| Compound | Space group | System | Method | Remark | Result | measured |
|---|---|---|---|---|---|---|
| BaSrMgGe2 | Amm2 | (001) surface | r2SCAN | - | surface energy 0.25 J/m² | - |
| CaO2 | C2/c | - | r²SCAN+rVV10 | - | density 3.28 g/cm³; energy above competing phases -19 meV/atom; cohesive energy 4.86 eV/atom | CaO2 (I4/mmm): density 3.23 g/cm³ |
| Sr2FeH6 | Fm-3m | La on Sr's site | the study of a defect in HSE06 (on r²SCAN's structures) | - | defect's deepest level by HSE06, from the nearer band edge 0.42 eV; donor level below the conduction-band bottom, by HSE06 0.42 eV | - |
| Pd-covered Ru(0001) under a strain of −0.2% at 190 °C | - | - | PBE | - | d-band centre -2.35 eV; lowest exchange energy with the second layer 0.99 eV; M-CO stretch of atop CO 440 cm⁻¹; CO coverage 0.45 ML | - |
| YTcSi | P4/nmm | - | r2SCAN | - | density 6.20 g/cm³; energy above competing phases 73 meV/atom; cohesive energy 5.64 eV/atom; states at Fermi level 0.74 per eV per atom | - |
| P2Re | C2/m, no. 12 | (1 0 -1) surface | r2SCAN | - | surface energy 1.13 J/m² | - |
| BaBe3O4 | P6_322, no. 182 | - | GW (G0W0 from r²SCAN) | - | computed band gap 6.73 eV | - |
| BiDy5Pd2 | I4/mcm, no. 140 | compare: mixture | RPBE | 4f levels left out | volume in RPBE 27.23 Å³ per atom; formation energy in RPBE -0.686 eV per atom | - |
| lone Sn in HfO2, 3 nm on 1.1 nm of SiO2 | - | - | PBEsol | - | equivalent oxide thickness 1.78 nm | - |
| AlB | R-3m, no. 166 | - | r2SCAN | - | density 2.99 g/cm³; energy above competing phases 34 meV/atom; cohesive energy 4.90 eV/atom; states at Fermi level 0.20 per eV per atom | - |
| MoNaO6Sb | Ima2, no. 46 | - | r²SCAN+U | - | density 4.07 g/cm³; energy above competing phases 17 meV/atom | - |
| CsBa2Sn6 | P-3m1 | (10-13) surface | PBE | - | work function 3.19 eV | - |
| Ba2YInSe5 | Cmc21 | - | r²SCAN+rVV10 | - | energy of formation -1.94 eV per atom | - |
| half-Heusler AuBiCa | - | (3 3 1) surface | r²SCAN+rVV10 | - | surface energy 0.93 J/m² | - |
| H2P2Zn | P1, no. 1 | - | HSE06 | - | computed band gap 2.82 eV | - |
| Cs3Cu5O4 | C2/m, no. 12 | - | r²SCAN+rVV10 | - | energy of formation -0.95 eV per atom | - |